Simulation summary

At the collision-limit rate theory on CCSD(T)//ωB97X-D3(BJ) level, the gas-phase formation of HfH<sub>2</sub>Cl<sub>2</sub> and HCl from HfHCl<sub>3</sub> and H<sub>2</sub> by protonolysis (remark: the same calculation in ωB97M-V missed its lab check on rates; no saddle was found, and the real rate may be far lower) shows a log10 of an upper bound on the rate constant in cm³ molecule⁻¹ s⁻¹ (100 °C, high-pressure limit) of -36.1, a log10 of an upper bound on the rate constant in cm³ molecule⁻¹ s⁻¹ (200 °C, high-pressure limit) of -30.0, a log10 of an upper bound on the rate constant in cm³ molecule⁻¹ s⁻¹ (300 °C, high-pressure limit) of -26.1 and a log10 of an upper bound on the rate constant in cm³ molecule⁻¹ s⁻¹ (400 °C, high-pressure limit) of -23.4.

At the collision-limit rate theory on ωB97M-V//ωB97X-D3(BJ) level, the gas-phase ligand exchange Ga(C2H5)2(CH3) + Al(CH3)3 → Ga(C2H5)(CH3)2 + Al(C2H5)(CH3)2 (remark: not checked against measurements; no saddle was found, and the real rate may be far lower) shows a log10 of an upper bound on the rate constant in cm³ molecule⁻¹ s⁻¹ (100 °C, high-pressure limit) of -9.6, a log10 of an upper bound on the rate constant in cm³ molecule⁻¹ s⁻¹ (200 °C, high-pressure limit) of -9.5, a log10 of an upper bound on the rate constant in cm³ molecule⁻¹ s⁻¹ (300 °C, high-pressure limit) of -9.5 and a log10 of an upper bound on the rate constant in cm³ molecule⁻¹ s⁻¹ (400 °C, high-pressure limit) of -9.4.